silicon (Fd3̄m, No. 227), W interstitial at the Lomer dislocation, Burgers vector 1/2⟨110⟩, line along ⟨110⟩, glide plane (001), core structure: 5/7 ring, one defect per 15.4 Å of line; r2SCAN (remark: not checked against measurements; the crystal between the cell's cores is strongly sheared); charge transition level ε(+1/0) in the bulk, relative to the VBM: 0.12 eV
gallium arsenide (F4̄3m, No. 216), Fe_Ga at the As core of the 30° Shockley partial dislocation, Burgers vector 1/6⟨112⟩, line along ⟨110⟩, glide plane (111), core structure: glide set, with its core atoms paired along the line, one defect per 16.0 Å of line; r2SCAN (remark: not checked against measurements); charge transition level ε(0/-1) in the bulk, relative to the VBM: 0.48 eV
gallium nitride (P6₃mc, No. 186), substitutional Si on the Ga site at a mixed-type threading dislocation with b = a + c, b = 1/3⟨11-23⟩, line direction [0001], slip plane (11̄00), lowest-energy core found, one defect every 10.4 Å along the line; r2SCAN (remark: not checked against measurements); core-site defect level (+1/-1) above bulk Ev: 1.90 eV